compound & system & method & remark & binding energy of one atom to the rest of the adsorbed cluster, relative to an isolated adatom (positive if bound) [eV] \\
\hline
a 5-atom Rh cluster on hydroxylated monoclinic HfO2(-111), with 2.3 terminal OH and 2.3 bridging OH per nm² & lowest form found, unreacted with the surface & rev-vdW-DF2 & the same calculation in r2SCAN+rVV10 missed its lab check; may include a change of the surface itself; rests on an intact structure that is metastable against reacting with the surface & 1.43 \\
supported Rh_3 cluster on θ-TaN(0001) terminated by a complete NH layer at the next N positions & lowest form found, unreacted with the surface & DFT-PBEsol & the same calculation in r2SCAN+rVV10 missed its lab check; a much lower form counts as reacted only by a slightly stretched bond; the intact adatom is only metastable; rests on an intact structure that is metastable against reacting with the surface; an idealized termination & 4.46 \\
supported Nb_4 on the bare CoSi$_{2}$(111) surface terminated by the Si-Co-Si trilayer & lowest form found, unreacted with the surface & RPBE & the same calculation in r2SCAN+rVV10 missed its lab check; a much lower form counts as reacted only by a slightly stretched bond; rests on an intact structure that is metastable against reacting with the surface; the flat form isn't level & -1.16 \\
Co_5 on unpassivated Si(100) p(2×2) (buckled-dimer reconstruction) & lowest form found, unreacted with the surface & rev-vdW-DF2 & the same calculation in r2SCAN+rVV10 missed its lab check; an atom lies within the surface; may include a change of the surface itself; the intact adatom is only metastable; rests on an intact structure that is metastable against reacting with the surface & 0.07 \\
supported Nb_5 cluster on bare GaAs(110) & lowest form found, unreacted with the surface & DFT-PBEsol & the same calculation in r2SCAN+rVV10 missed its lab check; an atom lies within the surface; a much lower form counts as reacted only by a slightly stretched bond; a larger cell may hold a lower, longer shape; rests on an intact structure that is metastable against reacting with the surface & 2.16 \\
a 6-atom Ta cluster on Rh(111) & lowest form found, unreacted with the surface & r2SCAN+rVV10 & this method missed its lab check; a larger cell may hold a lower, longer shape; the program warned about an electronic state; the slab's magnetism may be an artefact & -0.01 \\
a 4-atom Mg cluster on bare β-Si3N4(0001) & lowest form found, unreacted with the surface & rev-vdW-DF2 & the same calculation in r2SCAN+rVV10 missed its lab check; an atom lies within the surface; the intact adatom is only metastable; the surface is metastable, as it has a lower form & 0.20 \\
Cu_4 on unpassivated Ge(100) p(2×2) (buckled-dimer reconstruction) & lowest form found, unreacted with the surface & DFT-PBEsol & the same calculation in r2SCAN+rVV10 missed its lab check; an atom lies within the surface; may include a change of the surface itself; includes the cost of raising sunken adatoms to the surface; includes a change of depth between the clusters & -0.46 \\